DFT results

Task: estimate the r2SCAN result for hexagonal Y$_2$NiAl$_3$ intermetallic (P6$_3$/mmc).
Answer: C$_{abs}$/V of a small sphere in water (400–700 nm) 14 μm²/μm³ and C$_{abs}$/V of a small sphere in water (700–1350 nm) 6.5 μm²/μm³

Q: What does r2SCAN give for orthorhombic Y$_4$NiCu$_3$ intermetallic (Pmm2)?
A: The C$_{abs}$/V of a small sphere in water (400–700 nm) is 25 μm²/μm³ and the C$_{abs}$/V of a small sphere in water (700–1350 nm) is 5.9 μm²/μm³.

Q: What does r2SCAN give for monoclinic Y$_2$W$_2$C$_3$ (yttrium tungsten carbide) (C2/m)?
A: The C$_{abs}$/V of a small sphere in water (400–700 nm) is 15 μm²/μm³ and the C$_{abs}$/V of a small sphere in water (700–1350 nm) is 6.5 μm²/μm³.

Q: What does r2SCAN give for orthorhombic ScTi$_2$Pt$_2$In$_3$ intermetallic (Amm2)?
A: The C$_{abs}$/V of a small sphere in water (400–700 nm) is 14 μm²/μm³ and the C$_{abs}$/V of a small sphere in water (700–1350 nm) is 4.0 μm²/μm³.